DFT results

DD-PBE0 on HSE06 geometries predicts that nitrogen incorporated on the oxygen sublattice paired with titanium incorporated on the magnesium sublattice (N_O–Ti_Mg) in periclase (magnesium oxide) (charge 0, spin 1/2, about C4v symmetry, nucleus: Mg with 5 O at 2.09 to 2.14 Å and 1 N at 2.12 Å, 2.91 Å from the atom with the most spin, mean of 4 alike) (remark: the isotropic part lacks core polarization) has an isotropic ²⁵Mg hyperfine coupling a of 0.31 MHz and an axial ²⁵Mg hyperfine coupling b (A∥ = a + 2b) of -0.18 MHz.